DFT results

r²SCAN run on Cl substituting for Si at the Σ9 (221)[1-10] symmetric tilt grain boundary in fluorite CoSi2, on the Si site under the strongest compression, 1 solute/1.27 nm² (remark: not checked against measurements) finished: solute binding energy relative to a substitutional site in bulk CoSi2, negative if bound = -0.15 eV